Computed values

| Formula | Symmetry | System | measured | Method | Remark | Result |
|---|---|---|---|---|---|---|
| Al₂Si₂O₇ | C2/m | - | - | MACE-MPA-0+D3(BJ) (machine-learned potential) | - | shear modulus (Hill average) 75.51 GPa; Young's modulus (Hill average) 199.2 GPa; Poisson's ratio (Hill average) 0.319; longitudinal speed of sound in a polycrystal 9.151 km/s; transverse speed of sound in a polycrystal 4.720 km/s; elastic Debye temperature 732.9 K |
| Zn₄SSe₃(010) surface | Cm | 3.9 Å thin film | - | GGA-PBEsol | - | computed band gap 2.54 eV |
| Fe₂EuP₂(101) surface | I4/mmm | 3.5 Å thin film | - | HSEsol | doubtful: it includes the strain energy of another functional's geometry | surface energy 0.87 J/m² |
| CuPb₂O₂F₂ | Fmmm | - | - | r2SCAN meta-GGA | - | density of states within about 0.4 eV of the Fermi level 0.209 states/eV per atom |
| Sn₂Ag₅ | P1̄ | zinc on the silver site (ZnAg) (next to 8 Ag and 4 Sn), 1/20 substitution | - | GAM | - | density of states within about 0.4 eV of the Fermi level 0.301 states/eV per atom |
| AgPt₉Y₂ | P4/mmm | neutral silver-on-platinum antisite defect (AgPt) (site 4 of 4), 24-atom supercell, referenced to the pure elements | - | HSE06 hybrid DFT | doubtful: it includes the strain energy of another functional's geometry | defect formation energy 0.29 eV |
| CuY₃GeS₇ | P6₃ | selenium on the sulfur site (SeS) (site 2 of 3), 1/28 substitution | undoped CuY3GeS7 (hexagonal, P63): band gap 2.12 eV (approximate value) | DD-RSH-CAM | - | computed widest gap near the Fermi level 3.169 eV; computed gap between filled and empty levels 3.169 eV |
| AlGa₂N₂P | P6₃mc | silicon on the phosphorus site (SiP), 1/6 substitution | - | optB88-vdW | - | density of states within about 0.4 eV of the Fermi level 0.073 states/eV per atom |
| ZnCuAs(0001) surface | P3̄m1 | 21.6 Å thin film | - | HSE06 hybrid DFT | - | density of states within about 0.2 eV of the Fermi level 0.331 states/eV per atom |
| NaFrH₂ | P4/nmm | - | - | r2SCAN meta-GGA | - | energy of formation -0.24 eV per atom |
| Pb₅Mg₂S₇ | C2/m | - | - | HSE06 hybrid DFT | - | computed widest gap near the Fermi level 0.573 eV; computed gap between filled and empty levels 0.573 eV |
| AgCdGaTe3 | Cm | - | - | GGA-PBEsol | - | shear modulus (Hill average) 15.70 GPa; Young's modulus (Hill average) 42.23 GPa; Poisson's ratio (Hill average) 0.345; longitudinal speed of sound in a polycrystal 3.342 km/s; transverse speed of sound in a polycrystal 1.626 km/s; elastic Debye temperature 172.5 K |